First-principles data

r2SCAN with HSE06 band edges run on Zr5Ti7O24 (space group Pc), Eu_Zr defect, Wyckoff position 2a (0.78, 0.25, 0.72) (remark: further charges may be stable) finished: zero phonon line (hole capture at charge -2) = 3.62 eV, relaxation energy (hole capture at charge -2) = 0.41 eV, mean phonon energy (hole capture at charge -2) = 80 meV, lower bound on the Huang Rhys factor (hole capture at charge -2) = 5.1, classical barrier to nonradiative capture (hole capture at charge -2) = 6.26 eV, emission peak if radiative (hole capture at charge -2) = 3.21 eV
r2SCAN with HSE06 band edges run on delta-UO3, O_i defect (remark: The perfect crystal gains by a distortion that a defect or a carrier set off in another calculation, so it is probably unstable at 0 K, and these numbers are for the undistorted form) finished: zero phonon line (electron capture at charge +1) = 2.15 eV, relaxation energy (electron capture at charge +1) = 0.97 eV, mean phonon energy (electron capture at charge +1) = 72 meV, classical barrier to nonradiative capture (electron capture at charge +1) = 0.36 eV, emission peak if radiative (electron capture at charge +1) = 1.18 eV, emission width at 300 K (electron capture at charge +1) = 0.66 eV
r2SCAN with HSE06 band edges run on scheelite-type BaWO4 (space group I41/a), Ta on W's site (remark: further charges may be stable) finished: zero phonon line (electron capture at charge 0) = 4.45 eV, relaxation energy (electron capture at charge 0) = 1.03 eV, mean phonon energy (electron capture at charge 0) = 50 meV, lower bound on the Huang Rhys factor (electron capture at charge 0) = 20.6, classical barrier to nonradiative capture (electron capture at charge 0) = 2.83 eV, emission peak if radiative (electron capture at charge 0) = 3.42 eV
r2SCAN+rVV10 with HSE06 band edges run on Ba2BiInS5 (space group Cmc21), Sn on Bi's site (remark: further charges may be stable) finished: zero phonon line (hole capture at charge -1) = 1.28 eV, relaxation energy (hole capture at charge -1) = 0.58 eV, mean phonon energy (hole capture at charge -1) = 25 meV, lower bound on the Huang Rhys factor (hole capture at charge -1) = 22.8, classical barrier to nonradiative capture (hole capture at charge -1) = 0.22 eV, emission peak if radiative (hole capture at charge -1) = 0.71 eV
r2SCAN+rVV10 with HSE06 band edges run on SiSeS (space group P2_1/c), P_Si defect finished: zero phonon line (hole capture at charge 0) = 1.92 eV, relaxation energy (hole capture at charge 0) = 0.87 eV, mean phonon energy (hole capture at charge 0) = 28 meV, lower bound on the Huang Rhys factor (hole capture at charge 0) = 31.0, classical barrier to nonradiative capture (hole capture at charge 0) = 0.31 eV, emission peak if radiative (hole capture at charge 0) = 1.04 eV
r2SCAN+rVV10 with HSE06 band edges run on Cs2LiScCl6 (space group R-3m), V_Li defect (remark: further charges may be stable) finished: zero phonon line (electron capture at charge 0) = 3.98 eV, relaxation energy (electron capture at charge 0) = 1.66 eV, mean phonon energy (electron capture at charge 0) = 28 meV, lower bound on the Huang Rhys factor (electron capture at charge 0) = 60.0, classical barrier to nonradiative capture (electron capture at charge 0) = 0.81 eV, emission peak if radiative (electron capture at charge 0) = 2.32 eV
r2SCAN with HSE06 band edges run on delafossite CuGaO2, O_i defect finished: zero phonon line (electron capture at charge +1) = 1.67 eV, relaxation energy (electron capture at charge +1) = 0.21 eV, emission peak if radiative (electron capture at charge +1) = 1.46 eV, emission width at 300 K (electron capture at charge +1) = 0.25 eV
r2SCAN with HSE06 band edges run on Mg6ZrO8 (space group Fm-3m), V_Mg defect (remark: The perfect crystal gains by a distortion that a defect or a carrier set off in another calculation, so it is probably unstable at 0 K, and these numbers are for the undistorted form) finished: zero phonon line (electron capture at charge -1) = 4.59 eV, relaxation energy (electron capture at charge -1) = 1.34 eV, mean phonon energy (electron capture at charge -1) = 61 meV, lower bound on the Huang Rhys factor (electron capture at charge -1) = 21.8, classical barrier to nonradiative capture (electron capture at charge -1) = 1.97 eV, emission peak if radiative (electron capture at charge -1) = 3.25 eV